First-principles data

We ran transition-state theory on PBEsol on an isolated Pt adatom on Rh(110) (remark: the same calculation in r2SCAN+rVV10 missed its lab check on barriers) and found that its surface-diffusion hop rate per path, second-lowest-barrier direction, 25 °C is 1e-16 s⁻¹, its surface-diffusion hop rate per path, second-lowest-barrier direction, 100 °C is 4.8e-11 s⁻¹, its surface-diffusion hop rate per path, second-lowest-barrier direction, 250 °C is 0.00014 s⁻¹ and its surface-diffusion hop rate per path, second-lowest-barrier direction, 400 °C is 0.54 s⁻¹.
We ran transition-state theory on HSE06//r²SCAN+rVV10 with r²SCAN+rVV10's prefactor on a W adatom on bare AlN(10-10) (remark: the same calculation in r2SCAN+rVV10 missed its lab check on barriers; assumes that the spin changes freely along the path) and found that its surface-diffusion hop rate per path, second-lowest-barrier direction, 25 °C is 2.6e-20 s⁻¹, its surface-diffusion hop rate per path, second-lowest-barrier direction, 100 °C is 1.1e-13 s⁻¹, its surface-diffusion hop rate per path, second-lowest-barrier direction, 250 °C is 3.8e-06 s⁻¹ and its surface-diffusion hop rate per path, second-lowest-barrier direction, 400 °C is 0.059 s⁻¹.
When a single S adatom on bare NiSi(010), in the setting Pnma, whose b is the shortest axis is calculated with transition-state theory on RPBE with r²SCAN+rVV10's prefactor (remark: the same calculation in r2SCAN+rVV10 missed its lab check on barriers; probably depends on the cell's size; the thin slab distorts; the surface is metastable, as it has a lower form), the surface-diffusion hop rate per path, second-lowest-barrier direction, 25 °C is 8e-07 s⁻¹, the surface-diffusion hop rate per path, second-lowest-barrier direction, 100 °C is 0.0049 s⁻¹, the surface-diffusion hop rate per path, second-lowest-barrier direction, 250 °C is 100 s⁻¹ and the surface-diffusion hop rate per path, second-lowest-barrier direction, 400 °C is 25000 s⁻¹.